Calculated properties

At the AMSET without the carriers' screening of phonons (r2SCAN's bands fitted to HSE06's, with spin-orbit coupling) level, PdNa<sub>2</sub>O<sub>2</sub> in Immm shows an AMSET-calculated hole mobility μ<sub>h</sub> at 600 K of 1 cm2/V·s, a (S²σ)_max for hole doping (AMSET, T = 600 K) of 5.6 μW/(cm K²), a S (AMSET, p = 10¹⁹ cm⁻³, T = 600 K) of 606 μV/K, a dimensionless figure of merit at 600 K, optimized over hole concentration, for an assumed phonon thermal conductivity of 0.30, a μ<sub>h</sub> (AMSET, 600 K, second-best axis) of 0.0 cm2/V·s and an intrinsic hole–polar-phonon scattering rate at 600 K of 625.4 per ps. At the AMSET without the carriers' screening of phonons (r2SCAN's bands fitted to HSE06's, with spin-orbit coupling) level, chalcopyrite BeSiAs<sub>2</sub> in I-42d shows an AMSET-calculated hole mobility μ<sub>h</sub> at 600 K of 195 cm2/V·s, a (S²σ)_max for hole doping (AMSET, T = 600 K) of 44.4 μW/(cm K²), a S (AMSET, p = 10¹⁹ cm⁻³, T = 600 K) of 373 μV/K, a dimensionless figure of merit at 600 K, optimized over hole concentration, for an assumed phonon thermal conductivity of 1.20, a μ<sub>h</sub> (AMSET, 600 K, second-best axis) of 195 cm2/V·s and an intrinsic hole–polar-phonon scattering rate at 600 K of 16.9 per ps. At the AMSET without the carriers' screening of phonons (r2SCAN's bands fitted to HSE06's, with spin-orbit coupling) level, Au<sub>4</sub>SiO<sub>4</sub> in P4<sub>2</sub>/n shows an AMSET-calculated hole mobility μ<sub>h</sub> at 600 K of 7 cm2/V·s, a (S²σ)_max for hole doping (AMSET, T = 600 K) of 10.5 μW/(cm K²), a S (AMSET, p = 10¹⁹ cm⁻³, T = 600 K) of 516 μV/K, a dimensionless figure of merit at 600 K, optimized over hole concentration, for an assumed phonon thermal conductivity of 0.50, a μ<sub>h</sub> (AMSET, 600 K, second-best axis) of 8 cm2/V·s and an intrinsic hole–polar-phonon scattering rate at 600 K of 66.0 per ps. According to AMSET (r2SCAN's bands fitted to HSE06's, with spin-orbit coupling), rocksalt CdS (temperature: 600, bands: hse06, carriers: holes, doping: 21) has an AMSET-calculated hole mobility μ<sub>h</sub> at 600 K of 13 cm2/V·s, a μ<sub>h</sub> (AMSET, 600 K, second-best axis) of 13 cm2/V·s, a polar optical phonon (POP) fraction of intrinsic hole scattering at 600 K of 90 %, an intrinsic hole–polar-phonon scattering rate at 600 K of 252.4 per ps, a μ<sub>h</sub> (AMSET, p = 10²¹ cm⁻³, T = 600 K) of 47 cm2/V·s and an AMSET conductivity σ at 600 K for p = 10²¹ cm⁻³ of 7532 S/cm.